Calculations on Hf on Mg's site in MgO (space group Fm-3m) (net spin 1 μB at charge +1 and 2 μB at charge 0) with HSE06 + one-dimensional multiphonon theory (remark: from an extrapolated curve; other routes probably dominate; such values missed their lab check badly, and real capture can be far faster) yield a direct nonradiative multiphonon electron capture cross section at T = 300 K, initial charge state +1 of 7.6e-21 cm², a direct nonradiative multiphonon electron capture cross section at T = 150 K, initial charge state +1 of 2.6e-21 cm², a direct nonradiative multiphonon electron capture cross section at T = 450 K, initial charge state +1 of 2.4e-20 cm², an electron trapping coefficient at 300 K via direct multiphonon emission, trap charge state +1 prior to capture of 1.5e-13 cm³/s and a thermal activation energy of σ$_n$ near 300 K, electron capture at q = +1 of 0.07 eV.
Calculations on (CH$_3$)$_3$CNH$_2$ adsorbed on the Ru(0001) surface precovered with 9.8 × 10^14 O atoms/cm² (slab area 1.02 × 10⁻¹⁴ cm² per cell) with optB88-vdW//rev-vdW-DF2 (remark: the same calculation in rev-vdW-DF2 missed its lab check on clean surfaces) yield an adsorption energy E$_{ads}$ (negative = bound) of -1.80 eV and a change in adsorbate binding energy from the clean surface (positive = weakened, negative = strengthened) of -0.31 eV.
Calculations on an N atom (bonded to 5 Ti at 1.98 to 2.12 Å; 2.2 Å from the defect's centre; 1.0 Å into the electrode from the electrode's outer plane that the polarization points towards) at a Ti vacancy (2.3 Å into the electrode from the electrode's outer plane that the polarization points towards) in a stack of TiN(111)–orthorhombic Hf$_{0.5}$Zr$_{0.5}$O$_2$–TiN(111) sandwich structure with its oxygen content raised by 5.6 atoms/nm² with r2SCAN ΔSCF (remark: atoms' shifts narrowly missed their lab check; one small model of the interface; the oxide has a head-to-head domain wall) yield a N 1s BE (vs. E$_F$, calibrated to one measured line) of 397.04 eV and a N 1s core-electron binding energy (CEBE) minus its mean inside the electrode without the defect of 0.06 eV.
With LAK on r2SCAN geometries, we obtain for an O atom (bonded to 1 In and 2 Ga; 3.00 Å from the defect) at an O vacancy with one H 2.9 Å away (charge -1; as H on metal; the missing O was bonded to 1 Ga and 2 Zn; the metals nearest to the vacant site are Ga at 1.5 Å, Zn at 1.7 Å, Zn at 1.8 Å, Zn at 2.7 Å and Ga at 3.3 Å) in amorphous In-Ga-Zn oxide (In:Ga:Zn = 1:3:6) (remark: such values missed their lab check; a learned potential made the glass; metals trap two of the electrons, and in HSE06 such forms are almost never as stable as charge +1) a NQCC C_Q for ¹⁷O of 4.62 MHz.
With r2SCAN+rVV10 on rev-vdW-DF2 geometries, we obtain for an ordered monolayer of the thiol C12H23F3S (R-SH → RS* + ½ H2, R = 12,12,12-trifluorododecyl) on bare RuAl(110) (3.19 molecules per nm², 2 per cell) (remark: not checked against measurements; r2SCAN+rVV10's magnetism here may be an artefact) an average reaction energy per adsorbate (uncoated surface and gas as reference, negative = favourable) of -3.23 eV and a work function of the unfunctionalized surface of 4.81 eV.
With r²SCAN, we obtain for near-interfacial V_O defect with one N atom added, a-HfO$_2$ on a-SiO$_2$, model #2 (depth in a-HfO$_2$ = 0.3 Å, relative to interface 1) (remark: one site in one model; the same calculation in HSE06 missed its lab check) a (+1/0) charge transition level above the a-HfO$_2$ VBM of 1.34 eV and a (0/-1) charge transition level above the a-HfO$_2$ VBM of 1.77 eV.
With r2SCAN+rVV10, we obtain for the reaction Si-CH3 + H2S → Si-SH + CH4 of one molecule with one Si-CH3 bond in organosilicate glass (SiCOH) with one methyl group to each Si (modelled as Si22C22O33H66) (at one 1.85 Å bond picked for a low transition state, with the attacked Si bonded to 2 O and 2 C, and the leaving C to 3 H and 1 Si at angles of 111°, 111° and 113° to the bond) (remark: the glass is a bond-switching model) a ΔE$_{ZPE}$ (free gas + empty glass → pre-reactive complex) of 0.06 eV, a zero-point energy (ZPE) contribution to the transition state energy, referenced to the isolated molecule and the empty glass of 0.02 eV and a zero-point energy correction to the energy of reaction (from the gas-phase molecule and the empty glass, with the by-product released as free gas) of 0.07 eV.
Calculations on the etch step (*O)2Si(OH)2 + HF(g) + HF(g) → (*O)SiF(OH)2 + *OH + HF(g) (HF breaking the Si-O back bond, with a second HF as the proton's relay) on amorphous SiO$_2$ surface bearing 4.1 OH per square nanometre (initial d(Si–O) = 1.60, 1.63, 1.64, 1.64 Å at one Si site, 1.45 nm² supercell) with rev-vdW-DF2//r2SCAN+rVV10 (remark: r2SCAN+rVV10 missed its lab check on barriers; a higher saddle may lie on the way; one patch of a glass that a learned potential made; one site of one small amorphous model; the surface is metastable, as it has a lower form) yield an intrinsic activation energy (relative to the adsorbed reactant) of 1.31 eV, a transition state energy with respect to the separated reactants of 0.04 eV and an energy barrier of the back reaction from the adsorbed products of 0.70 eV.
Calculations on the protonolysis reaction Ta(CH$_3$)$_2$Cl$_2$F(g) + HF(g) → Ta(CH$_3$)Cl$_2$F$_2$(g) + CH$_4$(g) with transition-state theory with Eckart tunneling on r2SCAN-D4//ωB97X-D3(BJ) (remark: the same calculation in ωB97M-V missed its lab check on rates) yield a log10 of the high-pressure-limit rate constant (cm³ molecule⁻¹ s⁻¹) at 100 °C of -13.5, a log10 of the high-pressure-limit rate constant (cm³ molecule⁻¹ s⁻¹) at 200 °C of -13.5, a log10 of the high-pressure-limit rate constant (cm³ molecule⁻¹ s⁻¹) at 300 °C of -13.4 and a log10 of the high-pressure-limit rate constant (cm³ molecule⁻¹ s⁻¹) at 400 °C of -13.4.
Calculations on the reactant complex of the gas-phase abstraction Ti(CH3CH(CH3)O)4 + OH → Ti(CH3CH(CH3)O)3(CH3C(CH3)O) + H2O (spin multiplicity 2) with ωB97X-D3(BJ) yield an entropy relative to the separated reactants at 298 K and 1 bar of -124.6 J/(mol K), a sum of Hirshfeld charges on the atoms of the first reactant of 0.06 e and an α minus β electron population on the first reactant's atoms of 0.02.
With r2SCAN+rVV10, we obtain for the reaction Ga-O + HCl → Ga-Cl + H-O of one molecule with one Ga-O bond in InGaZnO$_4$ (amorphous) (at one 1.92 Å bond picked as typical, with the attacked Ga bonded to 5 O, and the leaving O to 1 Ga, 2 Zn and 1 In at angles of 102°, 105° and 109° to the bond, before the molecule comes) (remark: a learned potential made the glass) a partial charge of the attacked gallium from Bader analysis of 1.93 e and a Bader charge q(O) of the leaving atom of -1.27 e.
Calculations on interfacial Si at coincident Cu(111)/w-AlN(0001) (Al-terminated) (solute occupying an Cu site 1.3 Å from the interface plane, one per 0.72 nm², surface cells matched 13:9, rotated by 13.9°, AlN strained -2.2% and -2.2%) with r²SCAN (remark: not checked against measurements; an idealized interface, with no sites tried inside the AlN) yield an energy change on moving the solute from a substitutional site in bulk Cu to the segregation site of -0.29 eV.
Calculations on Si-Si bond cleavage in SiH(SiH$_3$)F-SiH$_3$ (a cluster model of silicon) by NH$_2$O⁻ in aqueous solution (associative attack at 1 molar etchant, with 3 more water molecules included explicitly) with DLPNO-CCSD(T)/CBS//B3LYP-D4 plus ωB97M-V/SMD solvation (remark: this method missed its lab check) yield a ΔG$_{RC}$ relative to isolated reactants (T = 25 °C) of 28.7 kJ mol⁻¹, a G(first intermediate, adduct) − G(separated reactants) at 25 °C of -33.5 kJ mol⁻¹, a G(INT2) − G(separated reactants) at 25 °C (bond broken, new group on the center) of 13.5 kJ mol⁻¹, a relative Gibbs energy of the third transition state (Si-O bond formation, 25 °C, separated reactants = 0) of 21.0 kJ mol⁻¹, an INT3 free energy at 25 °C referenced to infinitely separated reactants (after bond scission, with a new group on the reaction center) of 27.1 kJ mol⁻¹ and a free energy of the product complex with respect to the isolated reactants at 25 °C of -131.1 kJ mol⁻¹.
Calculations on an O atom (bonded to 3 In; 3.73 Å from the defect) at an O vacancy (charge +2; the missing O was bonded to 3 In and 1 Ga; nearest metals Ga at 2.0 Å, In at 2.3 Å, In at 2.4 Å, In at 2.9 Å and In at 3.5 Å) in amorphous oxide with a metal composition of In:Ga:Zn = 10:1:1 with LAK on r2SCAN geometries (remark: such values missed their lab check; a learned potential made the glass; includes a lasting rearrangement of the glass) yield a NQCC C_Q for ¹⁷O of 4.80 MHz.
Calculations on the pre-reactive complex for gas-phase ligand exchange between HfH$_2$I$_2$ and BH$_3$ to form HfH$_3$I and BH$_2$I (singlet spin state) with ωB97X-D3(BJ) yield a Hf-I bond length (bond that breaks during the reaction) of 2.66 angstrom, a hafnium-iodine bond order from Mayer analysis for the bond that the reaction breaks of 1.23, a B-H bond length (bond that breaks during the reaction) of 1.26 angstrom, a boron-hydrogen bond order from Mayer analysis for the bond that the reaction breaks of 0.65, a Hf–H separation for the bond created by the reaction of 2.08 angstrom and a Mayer bond index of the Hf-H bond that the reaction creates of 0.31.
Calculations on BCl3 adsorbed on bare Ge(111), with adatoms and rest atoms (2×2) (coverage 0.60 per nm², reacted: split into BCl2 (on Ge) and Cl (on Ge), 1 B-Cl bond opened) with rev-vdW-DF2//r2SCAN+rVV10 (remark: the same calculation in r2SCAN+rVV10 missed its lab check; other products may be lower) yield an energy of reactive adsorption from the gas phase, negative for exothermic adsorption of -0.89 eV.
Calculations on S diffusion along the Σ11 (332)[1-10] symmetric tilt grain boundary in fcc Cu with PBEsol (remark: the same calculation in r2SCAN missed its lab check) yield a relative stability of substitutional S (energy above the lowest-energy S state there) of 0.00 eV, an E(S_Cu + V_Cu pair) − E(most stable S state there) of 0.32 eV and an energy penalty for S as an interstitial or interstitialcy relative to its most stable state there of 0.01 eV.
Calculations on an O atom (bonded to 1 Ga and 2 Zn at 1.80 to 1.93 Å) in amorphous In-Ga-Zn oxide (In:Ga:Zn = 1:2:1) (defect-free, quenched sample 6) with r2SCAN with semicore states (remark: such values missed their lab check; a learned potential made the glass) yield a NQCC C_Q for ¹⁷O of 5.15 MHz.
With r2SCAN+rVV10//rev-vdW-DF2, we obtain for Mo(PF3)6 adsorbed on Si-terminated Mo5Si3(110) (remark: the same calculation in rev-vdW-DF2 missed its lab check) an adsorption energy E$_{ads}$ (negative = bound) of -0.59 eV and a reaction energy to form it from solid molybdenum and gaseous HF, PH$_3$ and H$_2$ of -13.34 eV.
With r2SCAN on HSE06 geometries, we obtain for a Be$_{\mathrm{Si}}$ center in 4H-SiC (4H polytype, charge 0, spin 1, on the hexagonal site of Si, about Cs symmetry, nucleus: Si with 4 C at 1.87 to 1.90 Å, 1.87 Å from the atom with the most spin, mean of 2 alike, the lower in isotropic coupling's size of 2 such) (remark: the isotropic part lacks core polarization) an isotropic ²⁹Si hyperfine parameter A$_{iso}$ of 9.25 MHz and a ²⁹Si dipolar hyperfine coupling T (A∥ = a$_{iso}$ + 2T) of -0.80 MHz.
Calculations on an O atom (neighbours Ga at 1.86 Å (which has 4 O), Ga at 1.87 Å (4 O), In at 2.10 Å (4 O); 2.46 Å from the defect) at interstitial H (charge -1; as H on metal; nearest metals Ga at 1.8 Å, In at 1.9 Å, Ga at 2.8 Å, Ga at 3.0 Å and Zn at 3.2 Å) in amorphous oxide with a metal composition of In:Ga:Zn = 1:4:1 with LAK on r2SCAN geometries (remark: such values missed their lab check; a learned potential made the glass; usually not the lowest form at this charge) yield a NQCC C_Q for ¹⁷O of 2.88 MHz and an EFG tensor asymmetry of 0.42.
With PBEsol ΔSCF on r2SCAN+rVV10 geometries, we obtain for a surface Ti atom (bonded to 9 Ti, and to S of the adsorbate; 0.1 Å below the adsorbate-free surface's top heavy atom) beside reacted EtSH (split into C2H5S (on Ti) and H (on Ti)) on Ti(0001) (clean surface) (θ = 0.84 nm⁻²) (remark: its lab check passed, but had no case like this; other products may be lower) a Ti 2p3/2 binding energy (referenced to the Fermi level, calibrated to one measured line) of 453.53 eV and a Ti 2p3/2 CLS relative to the substrate component of -0.21 eV.
With r2SCAN with HSE06 band edges, we obtain for a Pd$_{\mathrm{i}}$ center in Aurivillius-phase SrBi$_2$Ta$_2$O$_9$ (space group Cmc2$_1$) (remark: a lower state may be missing; less sure for a partly filled d or f shell; a charge may not be stable; the host's gap is unsure) a (4+/3+) level relative to the valence band maximum of 1.15 eV, a (4+/3+) level's depth below the conduction band minimum of 2.62 eV, a (3+/2+) level relative to the valence band maximum of 1.25 eV, a (3+/2+) level's depth below the conduction band minimum of 2.52 eV, a (2+/1+) level relative to the valence band maximum of 2.44 eV and a (2+/1+) level's depth below the conduction band minimum of 1.32 eV.
With B2GP-PLYP-D3(BJ)//ωB97X-D3(BJ), we obtain for gaseous CoCp(PF3) (name: (cyclopentadienyl)(trifluorophosphine)cobalt) (remark: not checked against measurements; an electronic state is unsure) an EA_v of 0.06 eV.